First-principles data

We ran r2SCAN on HSE06 geometries on a substitutional N impurity at the O site paired with a substitutional N impurity at the O site (N_O–N_O) in monoclinic Ga2O3 (charge +1, spin 1/2, on the O site with 3 Ga at a mean 1.87 Å and the O site with 3 Ga at a mean 1.87 Å, about C2h symmetry, nucleus: Ga with 4 O at 1.83 to 1.86 Å, 4.16 Å from the atom with the most spin, mean of 4 alike) (remark: this charge is never the stable one) and found that its quadrupole coupling eQVzz/h of ⁶⁹Ga is 16.2 MHz and its net spin on the atom (in its Voronoi cell) is 0.000 electrons. When C on Al's site in alpha-Al2O3 (space group R-3c) (charge 0, spin 1/2, about C3 symmetry, nucleus: C with 3 O at 1.40 Å, part of the defect and with the most spin) is calculated with r2SCAN on HSE06 geometries (remark: in a test radical the isotropic part was over 25% off the all-electron value), the isotropic ¹³C hyperfine coupling a is 604 MHz and the axial ¹³C hyperfine coupling b (A∥ = a + 2b) is 85.0 MHz. When a Si dangling bond (backed by three Si, a model of the Pb1 centre) near the interface of SiO2 on Si(001), model 2 (1.1 Å into the Si from interface 2, total charge 0, reaction: Si-H → H in one of that atom's back bonds) is calculated with HSE (remark: one path at one site in one model; the bonds that change differ from those named; an end point may not be fully relaxed; this method missed its lab check), the reaction energy (final less initial state) is 1.46 eV. We ran optB88-vdW//r2SCAN+rVV10 on the reaction O-H* + MoO2Cl2 → O-MoO2Cl* + HCl at a full inhibitor layer of butylphosphonic acid (bound by BuPO3H2 + OH* → PC4H10O3* + H2O; 3.4 per nm²) on a-SiO2 (4.1 OH/nm²) (A = 1.45 nm² per cell) (remark: not checked against measurements; one patch of a glass that a learned potential made; the slab has a lower form) and found that its reaction energy (from the separated reactants to the adsorbed products) is 0.75 eV. When CH3CHCH2* → CH3CCH2* + H* on the Al-terminated RuAl(100) surface is calculated with rev-vdW-DF2, the C-H distance in the transition state (breaking bond) is 1.46 Å, the magnitude of the transition state's imaginary frequency (rigid slab) is 568 cm-1, the net Bader charge on the adsorbate in the transition state is -1.47 e and the zero-point correction to the forward barrier is -0.15 eV. We ran r²SCAN on an O atom (bonded to 1 In, 2 Ga and 1 Zn; 3.71 Å from the defect) at interstitial H (charge +1; as a hydroxyl; nearest metals Zn at 2.3 Å, Ga at 2.5 Å, Zn at 2.5 Å, In at 2.6 Å and Zn at 2.9 Å) in amorphous phase of In-Ga-Zn-O with 1:1:4 cation stoichiometry (remark: not checked against measurements; a learned potential made the glass; includes a lasting rearrangement of the glass; without the cell's charged background, about 0.2 eV higher per unit of positive charge; with the core hole its sign may differ) and found that its initial-state O 1s binding-energy shift (relative to its element's mean in the defect-free film) is 0.35 eV and its initial-state O 1s binding-energy shift (relative to the same atom without the defect) is 0.08 eV. When interstitial N next to interstitial O in diamond cubic Si (space group Fd-3m) (charge +1) is calculated with r²SCAN (remark: such values missed their lab check; one k-point can split like atoms by about 0.3 eV; the frozen core may make Si's shifts 10 to 20% too large), the initial-state Si 2p binding-energy shift from the perfect crystal (mean over 2 atoms 4.1 Å from the defect's centre, the higher in value of 2 sorts there) is 0.23 eV, the initial-state Si 2p binding-energy shift from the perfect crystal (mean over 2 atoms 4.2 Å from the defect's centre) is 0.23 eV, the initial-state Si 2p binding-energy shift from the perfect crystal (one atom 4.7 Å from the defect's centre, the lower in value of 2 sorts there) is 0.38 eV and the initial-state Si 2p binding-energy shift from the perfect crystal (one atom 4.7 Å from the defect's centre, the higher in value of 2 sorts there) is 0.52 eV. We ran r2SCAN+rVV10 on the reaction O-H* + Mo(cht)(CO)3 → O-Mo(CO)3(cht·H)* (Mo(cht)(CO)3 = tricarbonyl(cycloheptatriene)molybdenum) on TiN(111) with θ(O) = 1 at the next N sites and θ(H) = 1/3 on top of the O (A = 0.93 nm² per cell) (remark: this method missed its lab check on barriers; a higher saddle may lie on the way; a lower path may exist; crowded by its periodic images) and found that its activation barrier (from the adsorbed state) is 1.47 eV and its transition-state energy (relative to the separated reactants) is 0.47 eV. When the etch step (*Ge)2(*GeH)Si(OH) + HCl(g) → (*Ge)2(*GeH)SiCl + H2O(g) (HCl replacing OH) on Si0.5Ge0.5(100), with OH on each dimer's Si and H on its Ge, on alternate sides of the row (at the Si that starts bonded to O at 1.66, Ge at 2.39, Ge at 2.39 and Ge at 2.46 Å, whose 1.66 Å bond breaks, 1.22 nm² cell) is calculated with HSE06-D3(BJ)//r2SCAN+rVV10 with a ωB97M-V cluster correction (remark: r2SCAN+rVV10 missed its lab check on barriers; one random arrangement of the alloy), the activation barrier (from the adsorbed state) is 0.80 eV, the transition-state energy (relative to the separated reactants) is 0.40 eV and the reverse barrier (from the adsorbed products) is 1.03 eV. When one Bi atom on free-standing monolayer 1T-SnS2 with one S vacancy in the upper face is calculated with rev-vdW-DF2 on r2SCAN+rVV10 geometries (remark: the same calculation in r2SCAN+rVV10 missed its lab check), the binding energy (at its deepest site, against the free atom, positive if bound) is 2.21 eV and the energy relative to an adatom on the pristine sheet (at its deepest site) is -0.79 eV. We ran HSE06 on r2SCAN geometries on an O atom (bonded to 1 In, 1 Ga and 1 Zn; 3.91 Å from the defect) at interstitial H (charge -1; as a hydroxyl; nearest metals Zn at 2.2 Å, Ga at 2.4 Å, Ga at 2.6 Å, In at 2.7 Å and Ga at 3.1 Å) in amorphous InGaZnO4 (remark: such values missed their lab check; a learned potential made the glass; the structure isn't a minimum in HSE06; metals trap two of the electrons, and in HSE06 such forms are almost never as stable as charge +1; includes a lasting rearrangement of the glass) and found that its quadrupole coupling C_Q of ¹⁷O is 4.42 MHz. We ran ωB97M-V//ωB97X-D3(BJ) on gaseous MoHBr3 and found that its ground-state spin multiplicity is 3. When the aqueous cleavage of the B-N bond of B(OH)2-NHB(NH2)2 (a cluster model of boron nitride) by F⁻ (3 extra explicit H2O, [etchant] = 1 M, associative pathway) is calculated with DLPNO-CCSD(T)/CBS//B3LYP-D4 plus ωB97M-V/SMD solvation (remark: this method missed its lab check; the change with temperature is unreliable), the log10 of the Eyring rate per bond in s⁻¹ (80 °C, 1 mol/L of etchant) is -0.8. When the isolated neutral As–Ag diatomic system (lowest state found, referenced to the free atoms) is calculated with scalar-relativistic LDA (remark: not checked against measurements), the interaction energy (0.3 Å apart) is 9508.5 eV, the interaction energy (0.4 Å apart) is 4474.5 eV, the interaction energy (0.45 Å apart) is 3198.0 eV, the interaction energy (0.5 Å apart) is 2271.7 eV, the interaction energy (0.6 Å apart) is 1227.6 eV and the interaction energy (0.7 Å apart) is 722.1 eV. When free-standing h-BN monolayer with an Ti adatom is calculated with rev-vdW-DF2 (remark: such values missed their lab check), the transition level above valence band (+2/+1) is -1.64 eV, the transition level relative to the vacuum level (+2/+1) is -7.61 eV, the transition level above valence band (+1/0) is 1.60 eV and the transition level relative to the vacuum level (+1/0) is -4.37 eV. When tetragonal (P42/nmc) HfO2 with Zr on 50% of the cation sites, the dopants occupying adjacent cation planes in turn, normal to the c axis of the polar phase (supercell of Hf16Zr16O64, σ_ij = 0 for all components) is calculated with r2SCAN+rVV10, the shortest edge of the pseudocubic cell is 5.064 Å, the middle edge of the pseudocubic cell is 5.064 Å and the longest edge of the pseudocubic cell is 5.188 Å. When CH2C(CH2)NH2 adspecies on the Al termination of CuAl2(001) (theta phase) is calculated with rev-vdW-DF2, the net Bader charge on the adsorbate is -0.77 e, the work function change on adsorption (one adsorbate per 1.46 nm²) is -0.50 eV and the highest harmonic wavenumber of the adsorbate is 3557 cm-1. We ran optB88-vdW//rev-vdW-DF2 on CH3CH2CH3 on the (10-11) surface of ruthenium (remark: the same calculation in rev-vdW-DF2 missed its lab check on binding energies) and found that its harmonic free energy of adsorption at 10 Pa (200 °C) is 0.55 eV, its harmonic free energy of adsorption at 10 Pa (300 °C) is 0.77 eV and its harmonic free energy of adsorption at 10 Pa (400 °C) is 0.99 eV. When the (100) 180° domain wall in orthorhombic Pca21 ZrO2 (with the tetragonal pattern reversed and the polar layers in register, at -2% biaxial strain across the polar axis) is calculated with r2SCAN+rVV10, the mean bond length of Zr (inside a domain) is 2.143 Å, the mean bond length of Zr (at the wall) is 2.154 Å and the mean bond length of Zr (at the moving wall's transition state) is 2.145 Å. We ran B2GP-PLYP-D3(BJ)//ωB97X-D3(BJ) on gaseous MgMe2 (name: dimethylmagnesium) (remark: not checked against measurements) and found that its vertical ionization energy is 8.65 eV and its adiabatic ionization energy is 8.22 eV. We ran r2SCAN+rVV10 on a short-circuited metal-insulator-metal stack of hexagonal wurtzite AlN(0001) with LaO-terminated LaNiO3(001) on both sides (8 cation planes thick, cubic perovskite LaNiO3 strained to fit the film, abrupt single-domain model, planes counted from the interface that the polarization points away from) (remark: not checked against measurements; an electrode reconstructed) and found that its mean cation Bader charge in cation plane 1 is 2.38 e, its mean cation Bader charge in cation plane 2 is 2.40 e, its mean cation Bader charge in cation plane 3 is 2.40 e, its mean cation Bader charge in cation plane 4 is 2.40 e, its mean cation Bader charge in cation plane 5 is 2.40 e and its mean cation Bader charge in cation plane 6 is 2.40 e. When an adlayer of NH on Co/Si-terminated CoSi(100) (1.17 nm² cell) is calculated with optB88-vdW//rev-vdW-DF2 (remark: not checked against measurements; the surface itself rearranges; at best metastable in rev-vdW-DF2), the mean formation energy per adsorbate (15.4 per nm², against NH3(g) and H2(g)) is 0.41 eV, the mean formation energy per adsorbate (16.2 per nm², against NH3(g) and H2(g)) is 0.44 eV and the mean formation energy per adsorbate (17.1 per nm², against NH3(g) and H2(g)) is 0.49 eV. When a Cl atom (bonded to Mo) of intact adsorbed MoCl5 on bare NiAl(110) surface (adsorbate coverage of 1.08 per nm²) is calculated with r2SCAN on r2SCAN+rVV10 geometries (remark: may be in another magnetic state; a charge-transfer final state, so the main line may lie higher), the Bader charge of Cl (with the core hole, counting its charge) is 0.02 e, the local spin moment of Cl (with the core hole) is -0.04 μB and the adsorbate's gain of Bader electrons with the core hole (which overstates the charge transfer) is 0.80. We ran RPBE//rev-vdW-DF2 on the reaction SiN(C(CH3)(NCH(CH3)2))(CH(CH3)2)* → iPr-amd* + Si* on Si-terminated NiSi2(111) (iPr-amd: N,N'-diisopropylacetamidinate) (remark: not checked against measurements) and found that its reaction energy (each species adsorbed separately) is -0.22 eV.